Calculated properties

With r2SCAN+rVV10, we obtain for the reaction Ru(EtCp)2 → C14H17Ru* + H* (by C-H scission, on the surface's metal atoms; Ru(EtCp)2 = bis(ethylcyclopentadienyl)ruthenium) at a full inhibitor layer of diethyl disulfide (bound by Et2S2 → 2 C2H5S*; 2.8 per nm²), less one molecule per cell, on clean TiN (100) facet (surface cell area 1.78 nm²) (remark: not checked against measurements) a transition-state energy (relative to the separated reactants) of 1.34 eV, an activation barrier (from the adsorbed state) of 2.14 eV and a shift of the transition-state energy by the inhibitor (inhibited less uninhibited surface, each at its best site) of 1.02 eV.